First-principles data

| crystal | space group | case | functional | remark | NQCC of ¹¹⁵In [MHz] | spin-up minus spin-down electron count in the atom's Voronoi cell [electrons] |
|---|---|---|---|---|---|---|
| bixbyite In2O3 | Ia-3 | Te on O's site, charge +1, spin 1/2, about C1 symmetry, nucleus: In with 5 O at 2.08 to 2.28 Å and 1 Te at 3.06 Å, 3.06 Å from the atom with the most spin | DD-PBE0 on HSE06 geometries | this charge is never the stable one | 172 | 0.086 |